the reaction SiI3OC(CH3)(CHC(CH3)(O))* → SiI2OC(CH3)(CHC(CH3)(O))* + I* on Ru/Si-terminated CsCl-type RuSi(110) / harmonic transition-state theory on r2SCAN+rVV10//rev-vdW-DF2 (remark: the same calculation in rev-vdW-DF2 missed its lab check on barriers; a lower, chelated state may have been missed; it probably has a faster way to split) / decadic logarithm of the forward rate coefficient in s⁻¹ at 200 °C: 10.9 / decadic logarithm of the forward rate coefficient in s⁻¹ at 300 °C: 11.1 / decadic logarithm of the forward rate coefficient in s⁻¹ at 400 °C: 11.4
reaction Mo(CH2CHCH2)Cp(CO)2* → Mo(cyclo[CCHCHCHCH])(CH2CHCH2)(CO)2* + H* on Mo(110) precovered with 2.9 CH2CHCH2 per nm², 1.75 nm² cell / harmonic transition-state theory on r2SCAN+rVV10//rev-vdW-DF2 (remark: the same calculation in rev-vdW-DF2 missed its lab check on clean surfaces' barriers; the layer rearranges into a higher form than its reference, and a lower one may exist; an adsorbed state may be short-lived; the search may have missed a lower arrangement of the layer; may be too fast, as any rise to the separated fragments isn't counted) / decadic logarithm of the forward rate coefficient in s⁻¹ at 200 °C: 0.6 / decadic logarithm of the forward rate coefficient in s⁻¹ at 300 °C: 2.6 / decadic logarithm of the forward rate coefficient in s⁻¹ at 400 °C: 4.0
NH$_3$(ads) → NH$_2$(ads) + H(ads) on Ir(111) at a F precoverage of 13.6 nm⁻², 1.03 nm² cell / harmonic transition-state theory on optB88-vdW//rev-vdW-DF2 (remark: the same calculation in rev-vdW-DF2 missed its lab check on clean surfaces' barriers) / decadic logarithm of the forward rate coefficient in s⁻¹ at 200 °C: -8.6 / decadic logarithm of the forward rate coefficient in s⁻¹ at 300 °C: -4.8 / decadic logarithm of the forward rate coefficient in s⁻¹ at 400 °C: -2.0 / base-10 logarithm of the per-site reverse rate constant in s⁻¹ at 300 °C and unit coverages: 6.9
elementary step CNH* → NH* + C* on CoAl(110) with mixed Al/Co termination / harmonic transition-state theory on optB88-vdW//rev-vdW-DF2 (remark: the same calculation in rev-vdW-DF2 missed its lab check on barriers) / decadic logarithm of the forward rate coefficient in s⁻¹ at 200 °C: 0.5 / decadic logarithm of the forward rate coefficient in s⁻¹ at 300 °C: 2.5 / decadic logarithm of the forward rate coefficient in s⁻¹ at 400 °C: 3.9 / base-10 logarithm of the per-site reverse rate constant in s⁻¹ at 300 °C and unit coverages: 1.3